Crystal; Symmetry; Case; Theory; Remark; Result
Ag₂AlH₅; P4/mmm; -; r2SCAN; -; energy of formation 0.4 eV per atom
C2H4P4; Cc; at 3 GPa; HSE06+D3; -; "longest distance from P to its first shell of neighbours 2.111 Å; change in volume -24.29 %"
SrBiFeNbO6; R3; -2.25% biaxial strain in the (0001) plane; PBE0-1/3; -; largest spin moment on one atom 3.688 μB
Zn₅HgSe₃Te₃; P3m1; -; PBEsol; -; energy of formation -0.4 eV per atom
V₈Ge; I4/mmm; -; SevenNet-0 (machine-learned potential); -; volume 14 Å³ per atom
Pd₅CuP; P4/mmm; -; HSE06; -; theoretical band gap 0.0 eV
C₆H₁₁F₆N₂P; P2₁/c; P = 2 GPa; r2SCAN+D3(BJ); doubtful: two programs disagree under rVV10; hole mass (harmonic mean over directions) 6.350 m_e
ordered Mg₀.₅Cd₀.₂₅Zn₀.₂₅Te; I4̄2m; under biaxial strain of -2% in the (001) plane; PBEsol; -; "hole mass (harmonic mean over directions) 0.288 m_e; energy relative to the unstrained cell 3.620 meV/atom; mean in-plane stress, positive in tension -0.883 GPa"
diiron boride (Fe₂B); I4/mcm; under biaxial strain of -2.4% in the (001) plane; SevenNet-0 (machine-learned potential); -; "energy relative to the unstrained cell 15.15 meV/atom; mean in-plane stress, positive in tension -11.75 GPa"
Ni₂AuCuIn₈; P422; -; r2SCAN+rVV10; -; density of states within about 0.4 eV of the Fermi level 0.398 states/eV per atom
Mn₂Co₄AlGe; P4/mmm; -; r2SCAN; -; net moment 1.1 μB per atom
Ca₅Ga₄Sn; P4/mmm; -; MACE-MPA-0 (machine-learned potential); -; volume 25 Å³ per atom